Simulation summary

tetragonal In2Sc2YN5(110) surface in #139, 7.0 Å thick film by r²SCAN → ionization energy 3.9 eV
orthorhombic Na2CsF3(010) surface in #71, 6.9 Å thick film by WC → ionization energy 5.8 eV
CuIn2PSe2 in I-4m2, (100) surface, 8.2 Å film by GGA-PBEsol → ionization energy 4.7 eV
cubic Mg2Si(111) surface in #225, 11.0 Å thick film by r2SCAN+rVV10 → ionization energy 3.4 eV
tetragonal Fr5HF4(001) surface in #87, 6.1 Å thick film by r²SCAN → ionization energy 3.3 eV
Mo2SeS3, two-dimensional (2D) nanosheet by GGA-PBEsol (remark: doubtful) → ionization energy 6.0 eV
orthorhombic Cu2BaSe2(001) surface, 10.6 Å thick film by HSE12s → ionization energy 3.5 eV
orthorhombic Si2CSn(100) surface in #42, 9.2 Å thick film by HISS → ionization energy 5.4 eV
monoclinic In4Se3S in #6, two-dimensional (2D) nanosheet, 2L by HSE06+D3 (remark: doubtful) → ionization energy 6.2 eV
rhombohedral VZnLa2O6(11-20) surface in #148, 5.6 Å thick film by PBEsol+SOC → ionization energy 3.3 eV
TiNa2O3, (001)-cut slab, ≈8 Å thick, Na → Li substitution at the outermost Na sites by r²SCAN → ionization energy 6.5 eV
BeSiSb2 in I-42d, (110) surface, 12.3 Å film by HSE → ionization energy 5.1 eV